Computed values

| formula | system | method | remark | result |
|---|---|---|---|---|
| the reaction Ir(cod)(Cp)* + O* → Ir(Cp)* + cyclo[CH(O)CH2CH2CHCHCH2CH2CH]* on Ir(211) | cod: 1,5-cyclooctadiene | RPBE//rev-vdW-DF2 | a much lower path may exist; only an estimate, as no saddle converged | activation energy relative to the separately adsorbed reactants 5.09 eV |
| cyclo[CCHCHCHCH](ads) + O(ads) → cyclo[CCCHCHCH](ads) + OH(ads) on Mo(111) | - | optB88-vdW//rev-vdW-DF2 | the same calculation in rev-vdW-DF2 missed its lab check | activation energy relative to the separately adsorbed reactants 1.12 eV |
| the reaction CH3N(CH2)CH2CH(CH3)O* + O* → CH3N(CH)CH2CH(CH3)O* + OH* on Ni(111) | - | optB88-vdW//rev-vdW-DF2 | the same calculation in rev-vdW-DF2 missed its lab check | activation energy relative to the separately adsorbed reactants 1.35 eV |
| elementary step H2O(ads) + Cl(ads) → HCl(ads) + OH(ads) on the Si-terminated (111) surface of NiSi2 | - | optB88-vdW//rev-vdW-DF2 | the same calculation in rev-vdW-DF2 missed its lab check; a lower minimum lies just before the saddle; the top lies below the separated reactants or products | activation energy relative to the separately adsorbed reactants 0.14 eV |
| reaction NH* + O* → OH* + N* on Si-terminated CoSi2(111) precovered with 16.1 Si per nm² | in-plane cell area 1.12 nm² | optB88-vdW//rev-vdW-DF2 | the same calculation in rev-vdW-DF2 missed its lab check on clean surfaces' barriers | activation energy relative to the separately adsorbed reactants 0.54 eV; transition-state destabilisation relative to the clean surface, both energies referenced to the gas (positive = less stable) 0.08 eV |
| surface reaction WOCl4(ads) + Si(ads) → WOCl3(ads) + SiCl(ads) on W(110) | - | rev-vdW-DF2 | this method missed its lab check; the barrier may be far too high, as the path may not begin at the reactant's lowest pose | activation energy relative to the separately adsorbed reactants 0.77 eV |
| reaction Ti(N(CH3)2)3(Cp)* + H* → Ti(N(CH3)2)2(Cp)* + HN(CH3)2* on Al-terminated Al3Ti(110) | - | optB88-vdW//rev-vdW-DF2 | the same calculation in rev-vdW-DF2 missed its lab check; a lower path, on which other bonds change too, may exist; only an estimate, as no saddle converged | activation energy relative to the separately adsorbed reactants 1.36 eV |
| reaction Ir(EtCp)* + H* → Ir* + EtCpH* on Si-terminated IrSi(011) (axes b < a < c) | EtCpH: 1-ethylcyclopentadiene | RPBE//rev-vdW-DF2 | the saddle is only one stage's, and another may be higher; a much lower path may exist; DFT didn't follow the whole path | activation energy relative to the separately adsorbed reactants 2.92 eV |